First-principles data

Crystal, Case, Method, Remark, Result
gaseous Nb(NtBu)(OH), name: (tert-butylimido)(hydroxo)niobium, binary-encounter-Bethe (BEB) theory on Hartree-Fock orbitals with an ωB97M-V threshold, not checked against measurements; a ground state's spin is unsure, total electron-impact ionization cross section at 8 eV 0.303 Å²
gaseous TaMe, name: methyltantalum, binary-encounter-Bethe (BEB) theory on G0W0 levels//ωB97X-D3(BJ), not checked against measurements, total electron-impact ionization cross section at 8 eV 0.708 Å²; total electron-impact ionization cross section at 10 eV 2.10 Å²; total electron-impact ionization cross section at 12 eV 3.41 Å²; total electron-impact ionization cross section at 15 eV 5.14 Å²; total electron-impact ionization cross section at 20 eV 7.49 Å²; total electron-impact ionization cross section at 30 eV 9.94 Å²
gaseous NbF, name: niobium monofluoride, binary-encounter-Bethe (BEB) theory on G0W0 levels//ωB97X-D3(BJ), not checked against measurements, total electron-impact ionization cross section at 8 eV 0.191 Å²; total electron-impact ionization cross section at 10 eV 1.18 Å²; total electron-impact ionization cross section at 12 eV 2.06 Å²; total electron-impact ionization cross section at 15 eV 3.15 Å²; total electron-impact ionization cross section at 20 eV 4.72 Å²; total electron-impact ionization cross section at 30 eV 6.43 Å²
gaseous FeCp(CO), name: carbonyl(cyclopentadienyl)iron, binary-encounter-Bethe (BEB) theory on Hartree-Fock orbitals with an ωB97M-V threshold, not checked against measurements, total electron-impact ionization cross section at 8 eV 0.0815 Å²; total electron-impact ionization cross section at 10 eV 0.615 Å²; total electron-impact ionization cross section at 12 eV 1.50 Å²
gaseous Rh(MeCp)(CO)2, name: dicarbonyl(methylcyclopentadienyl)rhodium, binary-encounter-Bethe (BEB) theory on G0W0 levels//ωB97X-D3(BJ), not checked against measurements, total electron-impact ionization cross section at 8 eV 0.113 Å²; total electron-impact ionization cross section at 10 eV 0.865 Å²; total electron-impact ionization cross section at 12 eV 2.23 Å²; total electron-impact ionization cross section at 15 eV 4.64 Å²; total electron-impact ionization cross section at 20 eV 10.1 Å²; total electron-impact ionization cross section at 30 eV 18.3 Å²
gaseous AlH(AsH3), name: (arsine)hydridoaluminium, binary-encounter-Bethe (BEB) theory on G0W0 levels//ωB97X-D3(BJ), not checked against measurements, total electron-impact ionization cross section at 8 eV 0.224 Å²; total electron-impact ionization cross section at 10 eV 1.21 Å²; total electron-impact ionization cross section at 12 eV 2.37 Å²; total electron-impact ionization cross section at 15 eV 4.15 Å²; total electron-impact ionization cross section at 20 eV 6.82 Å²; total electron-impact ionization cross section at 30 eV 9.56 Å²
gaseous IrCp(C4H6), name: (butadiene)(cyclopentadienyl)iridium, binary-encounter-Bethe (BEB) theory on G0W0 levels//ωB97X-D3(BJ), not checked against measurements, total electron-impact ionization cross section at 8 eV 0.178 Å²; total electron-impact ionization cross section at 10 eV 1.67 Å²; total electron-impact ionization cross section at 12 eV 3.73 Å²; total electron-impact ionization cross section at 15 eV 7.47 Å²; total electron-impact ionization cross section at 20 eV 14.1 Å²; total electron-impact ionization cross section at 30 eV 23.3 Å²
gaseous InMe(nBu), name: butyl(methyl)indium, binary-encounter-Bethe (BEB) theory on G0W0 levels//ωB97X-D3(BJ), not checked against measurements, total electron-impact ionization cross section at 8 eV 0.269 Å²; total electron-impact ionization cross section at 10 eV 0.895 Å²; total electron-impact ionization cross section at 12 eV 1.66 Å²; total electron-impact ionization cross section at 15 eV 3.95 Å²; total electron-impact ionization cross section at 20 eV 8.41 Å²; total electron-impact ionization cross section at 30 eV 14.7 Å²
gaseous MoCpMe, name: (cyclopentadienyl)(methyl)molybdenum, binary-encounter-Bethe (BEB) theory on G0W0 levels//ωB97X-D3(BJ), not checked against measurements, total electron-impact ionization cross section at 8 eV 0.691 Å²; total electron-impact ionization cross section at 10 eV 1.94 Å²; total electron-impact ionization cross section at 12 eV 3.68 Å²; total electron-impact ionization cross section at 15 eV 6.58 Å²; total electron-impact ionization cross section at 20 eV 11.4 Å²; total electron-impact ionization cross section at 30 eV 17.9 Å²
gaseous GaH(NEtMe), name: (ethylmethylamido)hydridogallium, binary-encounter-Bethe (BEB) theory on G0W0 levels//ωB97X-D3(BJ), not checked against measurements, total electron-impact ionization cross section at 8 eV 0.0423 Å²; total electron-impact ionization cross section at 10 eV 0.597 Å²; total electron-impact ionization cross section at 12 eV 1.27 Å²; total electron-impact ionization cross section at 15 eV 2.84 Å²; total electron-impact ionization cross section at 20 eV 6.20 Å²; total electron-impact ionization cross section at 30 eV 10.9 Å²
gaseous InMe2(CH2Ph), name: (benzyl)dimethylindium, binary-encounter-Bethe (BEB) theory on G0W0 levels//ωB97X-D3(BJ), not checked against measurements, total electron-impact ionization cross section at 8 eV 0.0420 Å²; total electron-impact ionization cross section at 10 eV 0.778 Å²; total electron-impact ionization cross section at 12 eV 2.17 Å²; total electron-impact ionization cross section at 15 eV 5.39 Å²; total electron-impact ionization cross section at 20 eV 11.6 Å²; total electron-impact ionization cross section at 30 eV 20.5 Å²
gaseous Ru(NMe2)3, name: tris(dimethylamido)ruthenium, binary-encounter-Bethe (BEB) theory on G0W0 levels//ωB97X-D3(BJ), not checked against measurements, total electron-impact ionization cross section at 8 eV 0.362 Å²; total electron-impact ionization cross section at 10 eV 2.09 Å²; total electron-impact ionization cross section at 12 eV 3.90 Å²; total electron-impact ionization cross section at 15 eV 7.52 Å²; total electron-impact ionization cross section at 20 eV 15.1 Å²; total electron-impact ionization cross section at 30 eV 25.4 Å²
gaseous InMe(OH), name: hydroxo(methyl)indium, binary-encounter-Bethe (BEB) theory on G0W0 levels//ωB97X-D3(BJ), not checked against measurements, total electron-impact ionization cross section at 8 eV 0.0390 Å²; total electron-impact ionization cross section at 10 eV 0.306 Å²; total electron-impact ionization cross section at 12 eV 0.818 Å²; total electron-impact ionization cross section at 15 eV 1.91 Å²; total electron-impact ionization cross section at 20 eV 3.99 Å²; total electron-impact ionization cross section at 30 eV 6.83 Å²
gaseous Ir(C5Me5)(cod), "name: (1,5-cyclooctadiene)(pentamethylcyclopentadienyl)iridium", binary-encounter-Bethe (BEB) theory on G0W0 levels//ωB97X-D3(BJ), not checked against measurements, total electron-impact ionization cross section at 8 eV 0.596 Å²; total electron-impact ionization cross section at 10 eV 2.80 Å²; total electron-impact ionization cross section at 12 eV 5.80 Å²; total electron-impact ionization cross section at 15 eV 12.5 Å²; total electron-impact ionization cross section at 20 eV 25.4 Å²; total electron-impact ionization cross section at 30 eV 43.2 Å²
gaseous W(CO)4(py), name: tetracarbonyl(pyridine)tungsten, binary-encounter-Bethe (BEB) theory on G0W0 levels//ωB97X-D3(BJ), not checked against measurements, total electron-impact ionization cross section at 8 eV 0.557 Å²; total electron-impact ionization cross section at 10 eV 1.97 Å²; total electron-impact ionization cross section at 12 eV 3.33 Å²; total electron-impact ionization cross section at 15 eV 5.96 Å²; total electron-impact ionization cross section at 20 eV 12.3 Å²; total electron-impact ionization cross section at 30 eV 21.9 Å²
gaseous FeF(CO)2, name: dicarbonylfluoroiron, binary-encounter-Bethe (BEB) theory on G0W0 levels//ωB97X-D3(BJ), not checked against measurements; a ground state's spin is unsure, total electron-impact ionization cross section at 8 eV 0.0118 Å²; total electron-impact ionization cross section at 10 eV 0.176 Å²; total electron-impact ionization cross section at 12 eV 0.470 Å²; total electron-impact ionization cross section at 15 eV 1.16 Å²; total electron-impact ionization cross section at 20 eV 2.88 Å²; total electron-impact ionization cross section at 30 eV 6.14 Å²